DFT results

HSE06 on r2SCAN geometries gives a Ga atom (bonded to 4 O; 3.64 Å from the defect) at an O vacancy holding two H (charge 0; as two H on metals; the missing O was bonded to 1 Ga and 3 Zn; nearest metals Zn at 1.7 Å, Zn at 1.9 Å, Zn at 1.9 Å, Ga at 2.4 Å and In at 3.5 Å) in amorphous In-Ga-Zn-O (In:Ga:Zn = 1:2:1) (remark: such values missed their lab check; a learned potential made the glass; includes a lasting rearrangement of the glass) a quadrupole coupling C_Q of ⁷¹Ga of 11.9 MHz.
LAK on r2SCAN geometries gives a Ga atom (bonded to 4 O; 3.09 Å from the defect) at an O vacancy (charge +2; the missing O was bonded to 1 Ga and 2 Zn; nearest metals Zn at 2.3 Å, Zn at 2.6 Å, Zn at 2.7 Å, Zn at 2.7 Å and Ga at 3.1 Å) in amorphous Ga-Zn oxide (Ga:Zn = 1:5) (remark: such values missed their lab check; a learned potential made the glass; includes a lasting rearrangement of the glass) a quadrupole coupling C_Q of ⁷¹Ga of 25.9 MHz.
r2SCAN with semicore states gives a Ga atom (bonded to 4 O at 1.83 to 1.88 Å) in a-InGaZnO4 (cooling rate 270 K/ps) (defect-free quenched configuration #7) (remark: such values missed their lab check; a learned potential made the glass) a quadrupole coupling C_Q of ⁷¹Ga of 15.3 MHz.
LAK on r2SCAN geometries predicts that a Ga atom (bonded to 4 O; 3.84 Å from the defect) at an O vacancy (charge 0; the missing O was bonded to 3 Ga; nearest metals Ga at 1.3 Å, Ga at 1.8 Å, Ga at 1.9 Å, Ga at 3.2 Å and Ga at 3.4 Å) in amorphous Ga2O3 (remark: such values missed their lab check; a learned potential made the glass; includes a lasting rearrangement of the glass) has a quadrupole coupling C_Q of ⁷¹Ga of -8.9 MHz.
HSE06 on r2SCAN geometries gives a Ga atom (bonded to 4 O; 2.77 Å from the defect) at interstitial H (charge +1; as a hydroxyl; nearest metals Ga at 2.5 Å, Ga at 2.5 Å, Ga at 2.7 Å, Ga at 2.8 Å and Ga at 3.1 Å) in amorphous indium gallium oxide with an atomic In:Ga ratio of 1:5 (remark: such values missed their lab check; a learned potential made the glass) a quadrupole coupling C_Q of ⁷¹Ga of -14.9 MHz.
HSE06 on r2SCAN geometries predicts that a Ga atom (with a share of the trapped electrons; neighbours O at 1.85, 1.93 and 1.98 Å; nearest metal Ga at 2.41 Å; 4.66 Å from the defect) at interstitial H (charge -1; as a hydroxyl; nearest metals Ga at 2.4 Å, Zn at 2.5 Å, Zn at 2.5 Å, In at 2.5 Å and Zn at 2.6 Å) in amorphous In-Ga-Zn oxide (In:Ga:Zn = 2:1:3) (remark: such values missed their lab check; a learned potential made the glass; it may ionize in a larger cell; metals trap two of the electrons, and in HSE06 such forms are almost never as stable as charge +1; includes a lasting rearrangement of the glass) has a quadrupole coupling C_Q of ⁷¹Ga of -34.5 MHz and a field-gradient asymmetry η of 0.34.
HSE06 on r2SCAN geometries gives a Ga atom (bonded to 5 O at 1.88 to 2.06 Å) in amorphous In-Ga-Zn-O (In:Ga:Zn = 4:2:3) (defect-free quenched configuration #6) (remark: such values missed their lab check; a learned potential made the glass) a quadrupole coupling C_Q of ⁷¹Ga of 6.8 MHz.
r2SCAN with semicore states predicts that a Ga atom (bonded to 4 O at 1.83 to 1.94 Å) in amorphous indium gallium oxide with an atomic In:Ga ratio of 1:1 (defect-free quenched configuration #1) (remark: such values missed their lab check; a learned potential made the glass) has a quadrupole coupling C_Q of ⁷¹Ga of 13.6 MHz.
HSE06 on r2SCAN geometries predicts that a Ga atom (bonded to 4 O; 3.96 Å from the defect) at an O vacancy holding one H (charge -1; as H on metal; the missing O was bonded to 1 In, 1 Ga and 1 Zn; nearest metals Zn at 1.8 Å, In at 2.3 Å, Ga at 2.8 Å, Zn at 3.2 Å and Ga at 3.5 Å) in amorphous In-Ga-Zn-O (In:Ga:Zn = 1:3:2) (remark: such values missed their lab check; a learned potential made the glass; metals trap two of the electrons, and in HSE06 such forms are almost never as stable as charge +1; includes a lasting rearrangement of the glass) has a quadrupole coupling C_Q of ⁷¹Ga of -29.6 MHz.
r2SCAN predicts that a Ga atom (bonded to 4 O; 3.32 Å from the defect) at interstitial H (charge -1; as H on metal; nearest metals Zn at 1.6 Å, Zn at 1.8 Å, Zn at 2.8 Å, Zn at 3.2 Å and Ga at 3.3 Å) in amorphous gallium zinc oxide with an atomic Ga:Zn ratio of 1:2 (remark: such values missed their lab check; a learned potential made the glass; usually not the lowest form at this charge; includes a lasting rearrangement of the glass) has a quadrupole coupling C_Q of ⁷¹Ga of 23.1 MHz and a field-gradient asymmetry η of 0.10.
LAK on r2SCAN geometries gives a Ga atom (bonded to 4 O; 3.49 Å from the defect) at interstitial H (charge +1; as a hydroxyl; nearest metals Ga at 2.3 Å, Ga at 2.5 Å, Ga at 2.6 Å, In at 2.7 Å and In at 3.5 Å) in amorphous In-Ga-Zn-O (In:Ga:Zn = 2:2:1) (remark: such values missed their lab check; a learned potential made the glass; includes a lasting rearrangement of the glass) a quadrupole coupling C_Q of ⁷¹Ga of 19.4 MHz.
r2SCAN predicts that a Ga atom (bonded to 5 O at 1.89 to 2.01 Å) in amorphous In-Ga-Zn oxide (In:Ga:Zn = 1:4:1) (defect-free, quenched sample 2) (remark: such values missed their lab check; a learned potential made the glass) has a quadrupole coupling C_Q of ⁷¹Ga of -17.8 MHz and a field-gradient asymmetry η of 0.49.